SnGaCr2V2C2 (space group P-3m1, no. 164), 2 + 2 superlattice
functional: PET-OMat-S (machine-learned potential)
E_f: -0.25 eV per atom

CdHgMg4S2Te3Se (space group Cm), 1 + 1 superlattice
functional: PET-OMAD-S (machine-learned potential)
Hill-averaged shear modulus GH: 13.18 GPa
polycrystalline Young's modulus (Hill): 35.87 GPa
highest zone-center phonon frequency of the computed cell: 346.5 cm-1
Voigt-Reuss-Hill Poisson ratio ν_VRH: 0.361
isotropic aggregate VP: 3.664 km/s
vt (polycrystal): 1.710 km/s

CoNi3S4 (space group P-43m)
functional: GGA-PBEsol
crystallographic density Dx: 4.775 g/cm³
mean nearest-neighbour distance: 2.175 Å
unit-cell edge length a: 5.018 Å
mean bond length at the S site for 4-fold coordination: 2.176 Å

BaSrCoGe (space group Pm), 1 + 1 superlattice
functional: r²SCAN
crystallographic density Dx: 4.487 g/cm³
mean nearest-neighbour distance: 2.817 Å
unit-cell edge length a: 7.264 Å
b-axis length: 4.218 Å
unit-cell parameter c: 8.928 Å
β (conventional cell): 105.3 °